First-principles data

1. reaction MoO2I2(g) + 3/2 N2H4(g) → Mo(s) + 3/2 N2(g) + 2 H2O(g) + 2 HI(g): ωB97M-V with measured sublimation enthalpies (remark: this method missed its lab check) enthalpy of reaction at 298 K -2.38 eV
2. freestanding Hf0.5Zr0.5O2 membrane with (101) faces and 5 cation layers, derived from the tetragonal P42/nmc polymorph, indexed using lattice parameters 3.6, 3.6 and 5.2 Å, Hf planes alternating with Zr planes, 4 additional peroxidic O per 45 Å² on each of the two surfaces: PBEsol on r²SCAN+rVV10 geometries (remark: not checked against measurements) E_rel of the parent crystal (reference: bulk monoclinic P21/c) 106.6 meV per cation
3. hydroxylated α-cristobalite SiO2(101) (single silanols, 4.9 OH/nm²), band of the Hf-O stretch of OH bonded to Hf (the lower in wavenumber of 2 such; one mode per cell) at the reacting site after the step Hf-O-H* + SiCl4 → Hf-O-SiCl3* + HCl (earlier: HfCl4 binds at O-H and loses Cl as HCl, then H2O replaces the grafted group's Cl with OH, releasing HCl (three times)), cell area 1.6 nm²: PBEsol (remark: the product may have lower forms) bond length averaged over the stretching bonds 2.032 Å
4. cleavage of the FeO–Cl bond in gas-phase FeOCl: ωB97M-V//ωB97X-D3(BJ) (remark: not checked against measurements; the double hybrid and the other functionals disagree; a ground state's spin is unsure) BDE(0 K) 3.95 eV